r²SCAN run on CuPt₃Rh₂ in P4/mmm finished: mean imaginary dielectric constant ε₂ due to interband transitions at wavelengths of 800 to 2500 nm = 86
r²SCAN run on PdZn₂Zr in Pmmn finished: mean imaginary dielectric constant ε₂ due to interband transitions at wavelengths of 800 to 2500 nm = 25
r²SCAN run on GeHf₂Zn in P2₁/m finished: mean imaginary dielectric constant ε₂ due to interband transitions at wavelengths of 800 to 2500 nm = 21
r²SCAN run on Ni₆V in R-3m finished: mean imaginary dielectric constant ε₂ due to interband transitions at wavelengths of 800 to 2500 nm = 87
r²SCAN run on Al₄Hf₃Zn₂ in C2/m finished: mean imaginary dielectric constant ε₂ due to interband transitions at wavelengths of 800 to 2500 nm = 22
r²SCAN run on In₁₂Ir₆Sr in R-3m finished: mean imaginary dielectric constant ε₂ due to interband transitions at wavelengths of 800 to 2500 nm = 33
r²SCAN run on RhSc₂Si₂ in C2/m finished: mean imaginary dielectric constant ε₂ due to interband transitions at wavelengths of 800 to 2500 nm = 28
r²SCAN run on AuGa₃Zr₂ in Fmmm finished: mean imaginary dielectric constant ε₂ due to interband transitions at wavelengths of 800 to 2500 nm = 33
r²SCAN run on AsCrTi in P-62m finished: mean imaginary dielectric constant ε₂ due to interband transitions at wavelengths of 800 to 2500 nm = 30
r²SCAN run on Al₃In₂RhSc₃ in P-62m finished: mean imaginary dielectric constant ε₂ due to interband transitions at wavelengths of 800 to 2500 nm = 29
r²SCAN run on TaW₅ in Cmmm finished: mean imaginary dielectric constant ε₂ due to interband transitions at wavelengths of 800 to 2500 nm = 32
r²SCAN run on YRu2Si2 in I4/mmm finished: mean imaginary dielectric constant ε₂ due to interband transitions at wavelengths of 800 to 2500 nm = 22